Zr₄InSiC₂ [P-6m2, No. 187] by SevenNet-0 (machine-learned potential) → bulk modulus B 134 GPa
Lu$_{3}$ScB$_{8}$ [P6/mmm], biaxially strained by +1% in the (11$\bar{2}$0) plane by MACE-MPA-0 (machine-learned potential) → energy relative to the unstrained structure 3.066 meV atom⁻¹, average in-plane stress (tensile positive) 4.422 GPa